Computed values

1. defect chalcopyrite cadmium selenogallate: HSE06@PBE calculated band gap 2.28 eV; vs expt.: band gap 2.43 eV (defect chalcopyrite, 298 K)
2. Ba3CoCrO6 in R-3c: PBE+U formation energy -2.49 eV/atom
3. Al₂GaIn₅P₆Sb₂ in Pm: PET-MAD-S 1.6 (machine-learned potential) volume 25.6 Å³/atom
4. VTi₃C₂N₂ in R3m: PET-OMAD-S (machine-learned potential) (remark: without LO-TO splitting) highest zone-center phonon frequency 700 cm-1